DFT results

reconstructed amorphous Al2O3 with F, one impact of a neutral 35 eV Ar atom, θ = 0° from the surface normal, impact parameter b = 1.32 Å (F, height 0.7 Å) and 1.45 Å (Al, depth 0.5 Å), T_slab = 0 K, depth = 0 at the topmost host atom, negative above by r²SCAN molecular dynamics (remark: one trajectory, not a mean; a learned potential made the glass) → potential energy gain after 1 fs -0.02 eV, potential energy gain after 6 fs 0.10 eV, potential energy gain after 11 fs 1.12 eV, potential energy gain after 16.1 fs 4.36 eV, potential energy gain after 21.4 fs 4.64 eV, potential energy gain after 27.1 fs 5.96 eV